{"compound": "zircon-type HfSiO₄", "system": "silicon-site aluminum complexed with a hydrogen interstitial defect, in its lowest form at each charge", "method": "r²SCAN", "remark": "the pair may not be bound; not checked against measurements", "lowest diagonal component of the elastic dipole tensor in its principal axes, for charge state -2 and a Fermi level at the valence band edge (positive if it swells the crystal) [eV]": 6.8, "elastic dipole tensor, middle principal component, q = -2, EF at VBM, positive if the defect expands the lattice [eV]": 10.7, "maximum principal elastic dipole, charge -2, EF − E_VBM = 0 (positive for expansion) [eV]": 27.3}
{"compound": "MgO", "space_group": "Fm-3m", "system": "Al on Mg's site next to a vacancy of Mg, in its lowest form at each charge", "method": "HSEsol", "remark": "the supercell may bias an open shell's anisotropy; not checked against measurements", "lowest diagonal component of the elastic dipole tensor in its principal axes, for charge state +1 and a Fermi level at the valence band edge (positive if it swells the crystal) [eV]": -4.1, "elastic dipole tensor, middle principal component, q = +1, EF at VBM, positive if the defect expands the lattice [eV]": -2.7, "maximum principal elastic dipole, charge +1, EF − E_VBM = 0 (positive for expansion) [eV]": -0.5}
{"compound": "monoclinic Ga₂O₃", "system": "gallium-site beryllium complexed with gallium-site zirconium, in its lowest form at each charge", "method": "HSE06", "remark": "the supercell may bias an open shell's anisotropy; not checked against measurements", "lowest diagonal component of the elastic dipole tensor in its principal axes, for charge state +1 and a Fermi level at the valence band edge (positive if it swells the crystal) [eV]": 0.4, "elastic dipole tensor, middle principal component, q = +1, EF at VBM, positive if the defect expands the lattice [eV]": 1.4, "maximum principal elastic dipole, charge +1, EF − E_VBM = 0 (positive for expansion) [eV]": 4.5}
{"compound": "m-HfO₂", "system": "oxygen-site sulfur complexed with hafnium-site scandium, in its lowest form at each charge", "method": "HSE06", "remark": "not checked against measurements", "lowest diagonal component of the elastic dipole tensor in its principal axes, for charge state +3 and a Fermi level at the valence band edge (positive if it swells the crystal) [eV]": 4.9, "elastic dipole tensor, middle principal component, q = +3, EF at VBM, positive if the defect expands the lattice [eV]": 9.6, "maximum principal elastic dipole, charge +3, EF − E_VBM = 0 (positive for expansion) [eV]": 19.7}
{"compound": "HfZrO₄", "space_group": "Pc, #7", "system": "oxygen-site carbon complexed with hafnium-site tungsten, an ordered alloy, in its lowest form at each charge", "method": "r²SCAN", "remark": "the supercell may bias an open shell's anisotropy; not checked against measurements", "lowest diagonal component of the elastic dipole tensor in its principal axes, for charge state -1 and a Fermi level at the valence band edge (positive if it swells the crystal) [eV]": 1.2, "elastic dipole tensor, middle principal component, q = -1, EF at VBM, positive if the defect expands the lattice [eV]": 5.8, "maximum principal elastic dipole, charge -1, EF − E_VBM = 0 (positive for expansion) [eV]": 9.7}
{"compound": "alpha-CaF₂", "system": "calcium-site lanthanum complexed with a calcium vacancy, in its lowest form at each charge", "method": "r²SCAN", "remark": "not checked against measurements", "lowest diagonal component of the elastic dipole tensor in its principal axes, for charge state -1 and a Fermi level at the valence band edge (positive if it swells the crystal) [eV]": 10.1, "elastic dipole tensor, middle principal component, q = -1, EF at VBM, positive if the defect expands the lattice [eV]": 11.3, "maximum principal elastic dipole, charge -1, EF − E_VBM = 0 (positive for expansion) [eV]": 12.4}
{"compound": "rutile SnO2", "space_group": "P42/mnm", "system": "interstitial vanadium (V, which isn't a vacancy), in the lowest form on its migration path", "method": "HSE06", "remark": "the supercell may bias an open shell's anisotropy; not checked against measurements", "lowest diagonal component of the elastic dipole tensor in its principal axes, for charge state +3 and a Fermi level at the valence band edge (positive if it swells the crystal) [eV]": 7.0, "elastic dipole tensor, middle principal component, q = +3, EF at VBM, positive if the defect expands the lattice [eV]": 10.3, "maximum principal elastic dipole, charge +3, EF − E_VBM = 0 (positive for expansion) [eV]": 19.5}
{"compound": "zircon-type ZrSiO₄", "system": "helium interstitial defect, in the lowest form on its migration path", "method": "r²SCAN", "remark": "not checked against measurements", "lowest eigenvalue of the elastic dipole tensor in charge state 0 (positive for lattice expansion) [eV]": 0.4, "second-largest principal component of the elastic dipole tensor for charge state 0 (positive if the defect expands the lattice) [eV]": 2.2, "P1 in the 0 charge state (elastic dipole principal values ordered P1 ≥ P2 ≥ P3, positive for dilatation of the crystal) [eV]": 6.4}
{"compound": "zinc blende AlAs", "system": "aluminum-site nickel, in its lowest form at each charge", "method": "r²SCAN", "remark": "not checked against measurements", "lowest diagonal component of the elastic dipole tensor in its principal axes, for charge state -2 and a Fermi level at the valence band edge (positive if it swells the crystal) [eV]": -3.8, "elastic dipole tensor, middle principal component, q = -2, EF at VBM, positive if the defect expands the lattice [eV]": -0.5, "maximum principal elastic dipole, charge -2, EF − E_VBM = 0 (positive for expansion) [eV]": -0.5}
{"compound": "monoclinic ZrO₂", "space_group": "P2₁/c, #14", "system": "zirconium-site calcium complexed with zirconium-site niobium, in its lowest form at each charge", "method": "r²SCAN", "remark": "the pair may not be bound; the supercell may bias an open shell's anisotropy; not checked against measurements", "lowest diagonal component of the elastic dipole tensor in its principal axes, for charge state -3 and a Fermi level at the valence band edge (positive if it swells the crystal) [eV]": 6.2, "elastic dipole tensor, middle principal component, q = -3, EF at VBM, positive if the defect expands the lattice [eV]": 9.2, "maximum principal elastic dipole, charge -3, EF − E_VBM = 0 (positive for expansion) [eV]": 20.9}
{"compound": "rhombohedral LaAlO3", "space_group": "R-3c", "system": "Ca on La's site, in its lowest form at each charge", "method": "DD-r2SCAN", "remark": "rough, as the host's stress is far from linear; the supercell may bias an open shell's anisotropy; not checked against measurements", "lowest eigenvalue of the elastic dipole tensor in charge state 0 (positive for lattice expansion) [eV]": -6.8, "second-largest principal component of the elastic dipole tensor for charge state 0 (positive if the defect expands the lattice) [eV]": -0.8, "P1 in the 0 charge state (elastic dipole principal values ordered P1 ≥ P2 ≥ P3, positive for dilatation of the crystal) [eV]": 1.0}
{"compound": "alpha-Al₂O₃", "space_group": "R3̄c, #167", "system": "oxygen-site nitrogen complexed with aluminum-site zirconium, in its lowest form at each charge", "method": "DD-r2SCAN", "remark": "not checked against measurements", "lowest eigenvalue of the elastic dipole tensor in charge state 0 (positive for lattice expansion) [eV]": 17.6, "second-largest principal component of the elastic dipole tensor for charge state 0 (positive if the defect expands the lattice) [eV]": 22.6, "P1 in the 0 charge state (elastic dipole principal values ordered P1 ≥ P2 ≥ P3, positive for dilatation of the crystal) [eV]": 23.6}
{"compound": "WC-type TaN", "system": "tantalum-site tungsten complexed with a tantalum vacancy, in the lowest form on its migration path", "method": "RPBE", "remark": "a rival form or path lies close; not checked against measurements", "P_min, lowest principal value of the elastic dipole tensor Pij (P > 0 for expansion) [eV]": -22.2, "median of the three elastic dipole tensor eigenvalues (positive when the crystal tends to expand) [eV]": -6.0, "highest principal component of the elastic dipole tensor, P_max (positive for expansion of the host) [eV]": -5.8}
{"compound": "BN", "space_group": "F-43m", "system": "Be on B's site next to C on B's site, in its lowest form at each charge", "method": "r²SCAN", "remark": "the pair may not be bound; not checked against measurements", "lowest diagonal component of the elastic dipole tensor in its principal axes, for charge state -2 and a Fermi level at the valence band edge (positive if it swells the crystal) [eV]": 6.4, "elastic dipole tensor, middle principal component, q = -2, EF at VBM, positive if the defect expands the lattice [eV]": 14.3, "maximum principal elastic dipole, charge -2, EF − E_VBM = 0 (positive for expansion) [eV]": 28.2}
{"compound": "low quartz (SiO₂)", "system": "silicon-site zirconium complexed with a silicon vacancy, in its lowest form at each charge", "method": "HSE06", "remark": "the supercell may bias an open shell's anisotropy; depends on the cell's size; not checked against measurements", "lowest diagonal component of the elastic dipole tensor in its principal axes, for charge state -1 and a Fermi level at the valence band edge (positive if it swells the crystal) [eV]": -11.6, "elastic dipole tensor, middle principal component, q = -1, EF at VBM, positive if the defect expands the lattice [eV]": 2.4, "maximum principal elastic dipole, charge -1, EF − E_VBM = 0 (positive for expansion) [eV]": 11.9}
{"compound": "4H-SiC", "system": "silicon-site phosphorus complexed with a nitrogen interstitial defect, in its lowest form at each charge", "method": "r²SCAN", "remark": "the pair may not be bound; not checked against measurements", "lowest diagonal component of the elastic dipole tensor in its principal axes, for charge state +2 and a Fermi level at the valence band edge (positive if it swells the crystal) [eV]": 1.7, "elastic dipole tensor, middle principal component, q = +2, EF at VBM, positive if the defect expands the lattice [eV]": 7.8, "maximum principal elastic dipole, charge +2, EF − E_VBM = 0 (positive for expansion) [eV]": 26.7}
{"compound": "cubic diamond (C)", "system": "beryllium on a lattice site complexed with sulfur on a lattice site, in its lowest form at each charge", "method": "DD-r2SCAN", "lowest diagonal component of the elastic dipole tensor in its principal axes, for charge state -1 and a Fermi level at the valence band edge (positive if it swells the crystal) [eV]": 22.6, "elastic dipole tensor, middle principal component, q = -1, EF at VBM, positive if the defect expands the lattice [eV]": 28.1, "maximum principal elastic dipole, charge -1, EF − E_VBM = 0 (positive for expansion) [eV]": 47.5}
{"compound": "ZB InP", "system": "indium-site beryllium complexed with a phosphorus-on-indium antisite, in its lowest form at each charge", "method": "DD-r2SCAN", "lowest diagonal component of the elastic dipole tensor in its principal axes, for charge state +1 and a Fermi level at the valence band edge (positive if it swells the crystal) [eV]": -17.5, "elastic dipole tensor, middle principal component, q = +1, EF at VBM, positive if the defect expands the lattice [eV]": -17.3, "maximum principal elastic dipole, charge +1, EF − E_VBM = 0 (positive for expansion) [eV]": -15.9}
{"compound": "wurtzite ZnO", "system": "zinc-site silicon complexed with zinc-site tin, in its lowest form at each charge", "method": "HSE06", "remark": "not checked against measurements", "lowest diagonal component of the elastic dipole tensor in its principal axes, for charge state +2 and a Fermi level at the valence band edge (positive if it swells the crystal) [eV]": 7.1, "elastic dipole tensor, middle principal component, q = +2, EF at VBM, positive if the defect expands the lattice [eV]": 7.3, "maximum principal elastic dipole, charge +2, EF − E_VBM = 0 (positive for expansion) [eV]": 14.6}
{"compound": "C-type Sc₂O₃", "system": "scandium-site zirconium complexed with a hydrogen interstitial defect, in its lowest form at each charge", "method": "HSE06", "remark": "not checked against measurements", "lowest eigenvalue of the elastic dipole tensor in charge state 0 (positive for lattice expansion) [eV]": 3.2, "second-largest principal component of the elastic dipole tensor for charge state 0 (positive if the defect expands the lattice) [eV]": 4.1, "P1 in the 0 charge state (elastic dipole principal values ordered P1 ≥ P2 ≥ P3, positive for dilatation of the crystal) [eV]": 6.1}
{"compound": "bromellite (BeO)", "system": "oxygen-site fluorine complexed with an oxygen vacancy, in its lowest form at each charge", "method": "HSE06", "remark": "not checked against measurements", "lowest eigenvalue of the elastic dipole tensor in charge state 0 (positive for lattice expansion) [eV]": -2.9, "second-largest principal component of the elastic dipole tensor for charge state 0 (positive if the defect expands the lattice) [eV]": 0.0, "P1 in the 0 charge state (elastic dipole principal values ordered P1 ≥ P2 ≥ P3, positive for dilatation of the crystal) [eV]": 10.3}
{"compound": "diamond cubic Si", "space_group": "Fd3̄m, #227", "system": "gold on a lattice site complexed with an oxygen interstitial defect, in its lowest form at each charge", "method": "DD-r2SCAN", "lowest eigenvalue of the elastic dipole tensor in charge state 0 (positive for lattice expansion) [eV]": 0.0, "second-largest principal component of the elastic dipole tensor for charge state 0 (positive if the defect expands the lattice) [eV]": 4.7, "P1 in the 0 charge state (elastic dipole principal values ordered P1 ≥ P2 ≥ P3, positive for dilatation of the crystal) [eV]": 20.2}
{"compound": "2H-AlN", "system": "aluminum-site beryllium complexed with aluminum-site zinc, in its lowest form at each charge", "method": "r²SCAN", "remark": "the spin is unsure; not checked against measurements", "lowest eigenvalue of the elastic dipole tensor in charge state 0 (positive for lattice expansion) [eV]": -0.5, "second-largest principal component of the elastic dipole tensor for charge state 0 (positive if the defect expands the lattice) [eV]": 2.6, "P1 in the 0 charge state (elastic dipole principal values ordered P1 ≥ P2 ≥ P3, positive for dilatation of the crystal) [eV]": 2.8}
{"compound": "alpha-quartz GeO₂", "space_group": "P3₁21, #152", "system": "germanium-site hafnium complexed with oxygen-site nitrogen, in its lowest form at each charge", "method": "DD-r2SCAN", "remark": "the pair may not be bound; the supercell may bias an open shell's anisotropy; not checked against measurements", "lowest eigenvalue of the elastic dipole tensor in charge state 0 (positive for lattice expansion) [eV]": 1.6, "second-largest principal component of the elastic dipole tensor for charge state 0 (positive if the defect expands the lattice) [eV]": 4.2, "P1 in the 0 charge state (elastic dipole principal values ordered P1 ≥ P2 ≥ P3, positive for dilatation of the crystal) [eV]": 8.1}